Calculated properties

## the reaction SiH2Cl2* → SiHCl2* + H* on Si-terminated C54-TiSi2(111) precovered with 10.3 Cl per nm², 1.36 nm² cell
optB88-vdW//rev-vdW-DF2 results
remark: the same calculation in rev-vdW-DF2 missed its lab check on clean surfaces' barriers; the layer has a lower arrangement that the search missed; the surface itself rearranges; counts from the reactant's rearranged layer; the top may be too high, as its layer is in a higher form than the reactant's; may include a further rebuilding of the surface
apparent activation energy relative to the gas-phase reactant: 1.18 eV

## the reaction MoOCl4* → MoOCl3* + Cl* on Mo(110) precovered with 10.7 Si per nm², 1.12 nm² cell
RPBE//rev-vdW-DF2 results
apparent activation energy relative to the gas-phase reactant: -1.04 eV